Calculations on Mg3Cd2ZnSe6 in P3m1, trigonal with GLLB-SC yield an electron effective mass of 0.17 mₑ.

Calculations on Au3NbS2Se2 in Cmm2, orthorhombic with PET-OMat-S (machine-learned potential) yield an arithmetic mean of the Voigt and Reuss shear moduli of 16.15 GPa, a Young's modulus E in the Hill approximation of 41.76 GPa, a ν_H of 0.293, a speed of sound (longitudinal, polycrystalline) of 2.867 km/s, a transverse wave speed c_T in a polycrystalline solid of 1.551 km/s and a Θ_D (elastic) of 169.7 K.